First-principles data

| formula | space group | system | functional | result |
|---|---|---|---|---|
| KB5C | P4mm | interstitial hydrogen (H_i) | r2SCAN+rVV10, against HSE06's band edges | donor ionisation energy (E_C − E_D) 0.18 eV; acceptor transition level relative to the valence band maximum 1.42 eV; deepest defect transition level, from the nearer of the VBM and CBM 0.18 eV |
| Co2HfGe | Fm-3m | neutral vacant cobalt site (VCo) | r2SCAN with the RPA's correction | RPA-corrected cobalt vacancy formation energy 0.07 eV |
| K2NaY2(AsO4)3 | I4_1/acd | - | r2SCAN | r2SCAN high-frequency relative permittivity 2.96 |
| Na5VWS8 | P-4 | - | r2SCAN | V/N 23.9 Å³ per atom |